DFT results

## V5Cr (Cmmm), (010) surface
r2SCAN+rVV10 results
surface energy: 3.0 J/m2